DFT results

We ran r2SCAN on the (001) face of monoclinic C₅TaTi₅ (space group C2/m, no. 12) (terminated by half a layer of Ti, with TiC beneath) and found that its surface energy is 2.7 J/m2.

We ran r2SCAN on the (011̄2) face of rhombohedral Li₂O₁₁Ta₄ (space group R3̄c, no. 167) (terminated by half a layer of Li, with O beneath) and found that its mean surface energy is 1.00 J/m², its filled surface states above valence top is 0.39 eV and its mean tensile surface stress averaged over directions is 1.1 N/m.

When N on O's site in Sr3MgPtO6 (space group R-3c) (in the growth that favours it most) is calculated with r²SCAN with HSE06 band edges, the formation energy with Fermi level in mid gap is 3.57 eV.

When Hg vacancy in HgCd3Se4 (space group P-43m) is calculated with r²SCAN+rVV10 with HSE06 band edges, the transition level above valence band (+2/-1) is 0.25 eV, the transition level below conduction band (+2/-1) is 0.82 eV, the transition level above valence band (-1/-2) is 0.56 eV and the transition level below conduction band (-1/-2) is 0.50 eV.

When a substitutionally disordered alloy of NiAlSc (26.7% Sc) (space group Pm3̄m, no. 221) is calculated with r2SCAN, the mixing energy is 19.4 meV/atom, the interaction parameter is 0.198 eV per shared site, the density is 5.89 g/cm³ and the volume above Vegard's law is 0.5 %.

When the (110) surface of beta-MoO3 (space group P21/c) (ending in 2 O over Mo2O3) is calculated with r2SCAN, the empty surface states below conduction bottom is 0.39 eV and the tensile surface stress averaged over directions is 1.2 N/m.

When a Te vacancy in rhombohedral O₁₂Sc₆Te (space group R3̄, no. 148) is calculated with HSE06 (remark: further charges may be stable), the transition level above valence band (0/-2) is 2.30 eV, the transition level below conduction band (0/-2) is 3.10 eV, the transition level above valence band (-2/-6) is 2.92 eV and the transition level below conduction band (-2/-6) is 2.48 eV.

We ran r²SCAN+rVV10 with HSE06 band edges on Li incorporated on the Zn sublattice in tetragonal SeTeZn₂ (space group P4̄m2, no. 115) (Δμ at the growth limit of lowest defect ΔHf) and found that its formation energy with Fermi level in mid gap is 0.07 eV.